crystal  symmetry  system  functional  result
Cs2 F4 O2 Te1  C2/m  -  SevenNet-l3i5 (machine-learned potential)  heat of formation -2.10 eV per atom
Na3SbCo2O6  C2/m  (010) surface, 13.6 Å film  PBEsol  workfunction 3.23 eV